Simulation summary

compound, symmetry, functional, result
ordered Ta₀.₅Nb₁.₅Ni, "Fmm2, #42", r²SCAN, average Bader charge of Ta 0.51 e; average Bader charge of Nb 0.63 e; average Bader charge of Ni -1.20 e
Co-Ru-Ir compound CoRu₅Ir₆, "Immm, #71", r²SCAN, average Bader charge of Co 0.49 e; average Bader charge of Ru 0.26 e; average Bader charge of Ir -0.30 e